Q: What does detailed balance with unit sticking on RPBE//rev-vdW-DF2 give for CHCCCH on the (110) surface of molybdenum (remark: the same calculation in rev-vdW-DF2 missed its lab check on binding energies)?
A: The log₁₀ of the desorption rate coefficient in s⁻¹ at 200 °C is -30.2, the log₁₀ of the desorption rate coefficient in s⁻¹ at 300 °C is -21.7 and the log₁₀ of the desorption rate coefficient in s⁻¹ at 400 °C is -15.8.

Q: What does one-shot HSE06 on r2SCAN+rVV10 orbitals and geometries give for a free-standing (100) film of 12 cation layers cut from antipolar orthorhombic (Pbca) ZrO2 (indexed on a 10.1 × 5.3 × 5.1 Å cell, bare) (remark: this method missed its lab check; the k-mesh can miss a band edge)?
A: The ionisation energy I from bulk E_v (mean of top and bottom faces) is 8.47 eV.

Task: estimate the PBEsol result for the band of the rock of SiH2 bonded to C and Cl (mixed with the antisymmetric Si-C stretch of C bonded to four Si; skeletal bend at Si bonded to C, Cl and two Si; one mode per cell) at the reacting site after the step SiH2Cl2(g) → SiH2Cl* + Cl* (at the two atoms of one dimer (bare Si and bare C)) on otherwise H-passivated Si(001)-(2×1) surface (lateral cell size 2.4 nm²) (remark: not checked against measurements; the product may have lower forms).
Answer: infrared intensity per cell for polarization perpendicular to the surface 0.1 km/mol

Q: What does ωB97M-V//r2SCAN+rVV10 give for the etch step *Hf + *OH + HF(g) + H2O(g) → *Hf-F + H2O(g) + H2O(g) (HF turning OH into H2O, with H2O as the proton's relay) on aminated monoclinic HfO2 (001), bearing 3.8 bridging NH2 per nm² and 3.8 bridging OH per nm² (lateral cell area of 1.06 nm²) (remark: not checked against measurements; a barrierless path may exist; other bonds change too; the surface is metastable, as it has a lower form)?
A: The E_TS − E_products(ads) is 1.06 eV and the overall activation barrier including product desorption (maximum energy increase from any state to a subsequent one) is 1.63 eV.

Q: What does r2SCAN-D4//ωB97X-D3(BJ) give for the gas-phase dissociative electron attachment e⁻ + TiCl(NMe2)2 → TiCl(NMe2) + NMe2⁻ (remark: not checked against measurements)?
A: The thermochemical threshold at 0 K is 3.04 eV.

Q: What does ωB97M-V//r2SCAN+rVV10 give for (bis(trimethylsilyl)amido)diethylindium adsorbed on α-cristobalite SiO2(101) with 4.9 single silanols per nm² (undissociated, 0.61 molecules/nm²) (remark: the same calculation in r2SCAN+rVV10 missed its lab check)?
A: The adsorption energy (negative if bound) is -1.22 eV.

Task: estimate the r2SCAN+rVV10 result for restructured amorphous InGaZnO4 bearing OH groups, of which 1.7 per nm² have been replaced with chlorine (lateral cell area of 1.16 nm²) (remark: one patch of a glass that a learned potential made).
Answer: average Bader charge, before surface modification, on surface In atoms that receive 1 added Cl 1.98 e, average Bader charge on surface In atoms with 1 added Cl, after surface modification 1.93 e, average backbond length to O before the modification for surface In bound to 1 of the added Cl (intact backbonds only) 2.209 Å and mean bond distance from surface In carrying 1 added Cl to its back-bonded O neighbours, intact bonds, after modification 2.215 Å

Task: estimate the r2SCAN result for the (H_i + N_O) complex in corundum (aluminum(III) oxide) (charge 0, C1 symmetry, local vibrational mode: the 3rd highest of 3, a bend or wag of H across its bond to N).
Answer: change in harmonic vibrational frequency on ¹⁵N labelling of the ¹⁴N atom of the defect -8.5 1/cm

Q: What does scalar-relativistic r2SCAN give for the P–Mo pair (neutral atoms, isolated) (for the lowest-energy unrestricted determinant found)?
A: The total spin squared ⟨S²⟩ at an interatomic distance of 0.2 Å is 3.75, the total spin squared ⟨S²⟩ at an interatomic distance of 0.25 Å is 3.75, the total spin squared ⟨S²⟩ at an interatomic distance of 0.3 Å is 3.75, the total spin squared ⟨S²⟩ at an interatomic distance of 0.35 Å is 3.75, the total spin squared ⟨S²⟩ at an interatomic distance of 0.4 Å is 0.75 and the total spin squared ⟨S²⟩ at an interatomic distance of 0.45 Å is 0.75.

Q: What does rev-vdW-DF2 with HSE06 band edges give for Ge_Y in bixbyite yttrium sesquioxide (Wyckoff 8a site with 6 O neighbours, mean distance 2.28 Å, chemical potentials set to the elemental phases) (remark: not checked against measurements)?
A: The formation energy (E_F = E_g/2) is 6.24 eV and the defect charge state q (E_F at midgap) is 1 e.

Q: What does ωB97M-V/SMD//B3LYP-D4 give for the aqueous cleavage of the Si-N bond of Si(NHSiH3)2F-NHSiH3 (a cluster model of silicon nitride) by HO2⁻ (keeping its O-O bond) (3 additional explicit water molecules, 1 M etchant, associative mechanism) (remark: this method missed its lab check)?
A: The free energy of the pre-reaction complex with respect to the isolated reactants at 25 °C is 20.4 kJ/mol, the Gibbs free energy change at 25 °C from the separated reactants to transition state 1 (Si-O bond-forming step) is 32.3 kJ/mol, the G_rel of the 1st intermediate (adduct, T = 25 °C, referenced to separated reactants) is -18.0 kJ/mol, the ΔG(separated reactants → adduct Int2) at 25 °C is 21.6 kJ/mol, the ΔG‡ for Si-N bond cleavage via TS3 measured from the separated reactants at 25 °C is 21.9 kJ/mol and the ΔG of the product complex vs. separated reactants (25 °C) is -36.6 kJ/mol.

Q: What does ωB97M-V//r2SCAN+rVV10 give for RuO4 adsorbed on bare Cu2O(111) (coverage 0.81 per nm², intact) (remark: not checked against measurements; partly dissociated, with a bond stretched by over 18%; a bond of the surface opens)?
A: The adsorption energy (negative if bound) is -1.85 eV.

Task: estimate the r2SCAN+rVV10 result for wurtzite AlN co-doped with Be (8.33% of cation sites) and Si (8.33% of cation sites) (zero stress, one Al40Be4Si4N48 special quasirandom structure (SQS)).
Answer: mean atomic charge of Al from Bader analysis 2.50 e, mean atomic charge of Be from Bader analysis 1.73 e, mean atomic charge of Si from Bader analysis 3.15 e and mean atomic charge of N from Bader analysis -2.49 e

Q: What does RPBE//rev-vdW-DF2 give for CH3N(C)CH2CNCH2 on the (111) surface of nickel (remark: the same calculation in rev-vdW-DF2 missed its lab check)?
A: The formation energy referenced to gas-phase CH4, NH3 and H2 is 8.62 eV.

Q: What does rev-vdW-DF2//r2SCAN+rVV10 give for the etch step (*N)2(*NH)SiF + H2O(g) → (*N)2SiF(OH)···*NH2 (H2O adding across the Si-N back bond (to *NH)) on β-Si3N4(0001) with surface group densities of 6.0 nm⁻² for OH and 6.0 nm⁻² for NH (periodic slab with a lateral area of 1.50 nm²) (remark: not checked against measurements; the surface is metastable, as it has a lower form)?
A: The adsorption energy ΔE_ads of the unreacted species (more negative = more strongly bound) is -0.54 eV and the product energy relative to the separated reactants is 0.57 eV.

Task: estimate the BEEF-vdW on rescaled rev-vdW-DF2 geometries result for Si-terminated TaSi2(10-12) with one Si atom in the surface plane replaced by O (O displaced from the lattice site after relaxation) (remark: the same calculation in rev-vdW-DF2 missed its lab check on pure metals).
Answer: E_f(O_Si) referenced to H2O(g) − H2(g) and solid Si -0.38 eV and impurity segregation energy, E(this site) − E(same site type 4.2 Å deep) -3.27 eV